First-principles data

r2SCAN with HSE06 band edges gives the O vacancy (VO) in tetragonal KNaLaNbO$_{5}$ in #129 (on the 8j site with fractional coordinates 0.02, 0.02, 0.68) (remark: further charges may be stable) a ZPL position for hole capture by a center of charge +1 of 3.46 eV, a relaxation energy E$_{rel}$ (hole capture, initial charge +1) of 1.52 eV, a mean phonon energy ħω for hole capture at q = +1 of 47 meV, a S (Huang–Rhys, lower bound) for h⁺ capture at q = +1 of 32.5, a classical activation energy for non-radiative capture of a hole by the defect with charge +1 of 0.61 eV and a luminescence band maximum for radiative capture of a hole by the defect with charge +1 of 1.93 eV. DFT (r2SCAN) predicts that the (010) surface plane of orthorhombic Zr$_{3}$Fe$_{2}$Si$_{3}$ in #63 (terminated by 2 Zr over 2 Si) has a WF of 3.50 eV.